r2SCAN predicts that V_O containing one H in amorphous In_3Si_1Zn_2O_x (defect charge -1, H bridging two In at 1.78 and 2.36 Å, H to nearest O 2.52 Å) (remark: a learned potential made the glass; this method's wavenumbers just missed their lab check) has a maximum harmonic vibrational wavenumber of H of 1556 cm-1 and a net Bader charge of H of -0.44 e. r2SCAN predicts that an O vacancy holding one H in amorphous Sn-Zn oxide (Sn:Zn = 1:1) (charge +1, with H bonded to Sn at 1.76 Å, and 2.71 Å from the nearest O) (remark: a learned potential made the glass; this method's wavenumbers just missed their lab check) has a maximum harmonic vibrational wavenumber of H of 1664 cm-1 and a net Bader charge of H of -0.40 e. r2SCAN gives interstitial H in amorphous In-Hf-O with an In/Hf atomic ratio of 5/1 (defect charge -1, H bridging two In at 1.82 and 1.89 Å, H to nearest O 2.44 Å) (remark: a learned potential made the glass; this method's wavenumbers just missed their lab check) a maximum harmonic vibrational wavenumber of H of 1706 cm-1 and a net Bader charge of H of -0.43 e. r2SCAN predicts that interstitial H in amorphous In-Hf-Zn oxide (In:Hf:Zn = 3:1:2) (charge -1, with H bonded to In at 1.87 Å, In at 1.88 Å, and 2.48 Å from the nearest O) (remark: a learned potential made the glass; this method's wavenumbers just missed their lab check) has a maximum harmonic vibrational wavenumber of H of 1558 cm-1 and a net Bader charge of H of -0.43 e.